Task: estimate the r2SCAN+rVV10 result for a surface Zr atom (bonded to 6 O, and to O of the adsorbate; 1.3 Å below the adsorbate-free surface's top heavy atom) beside the adsorbed product of the step O-Hf(NEtMe)3* + H2O → O-Hf(NEtMe)2(OH)* + HNEtMe (earlier: Hf(NEtMe)4 binds at O-H and loses NEtMe as HNEtMe) on hydroxylated (-111) surface of monoclinic ZrO2 with 4.5 bridging OH groups per nm² (coverage 0.75 per nm²) (remark: the product may have lower forms).
Answer: shortest Zr–O bond length 2.06 Å, largest bond length d(Zr–O) 2.24 Å and surface–adsorbate Zr–O bond length 2.21 Å